With SevenNet-0 (machine-learned potential), we obtain for tetragonal BeHgGeSe4 (I-4, tetragonal) a C44 of 20.91 GPa, a Poisson's ratio (Hill) of 0.298, a speed of sound (longitudinal, polycrystalline) of 3.050 km/s, a vt (polycrystal) of 1.635 km/s and a Debye characteristic temperature from elastic data of 185.5 K.

Calculations on rhombohedral scandium indium nitride ScInN2 (R-3m, rhombohedral) (at 3 GPa) with r²SCAN yield a lattice constant a of 3.250 Å, a c lattice constant of 15.61 Å, a mass density of 6.551 g/cc, an average nearest-neighbour interatomic distance of 2.267 Å, a shortest N–neighbor distance in the first coordination shell of 2.251 Å and a maximum first-shell bond length around nitrogen of 2.317 Å.